DFT results

Q: What does rev-vdW-DF2 give for the band of the O-H stretch of OH bonded to Hf (the 3rd highest in wavenumber of 3 such; one mode per cell) at the reacting site before the step Hf-O-H* + Ti(OMe)4 → Hf-O-Ti(OMe)3* + MeOH (earlier: HfCl4 binds at O-H and loses Cl as HCl, then H2O replaces the grafted group's Cl with OH, releasing HCl (three times)) on α-cristobalite SiO2(101) slab bearing 4.9 single silanols (≡Si-OH) per square nanometer of surface (1.6 nm² cell) (remark: not checked against measurements)?
A: The infrared intensity (per cell, field normal to the surface) is 19 km/mol.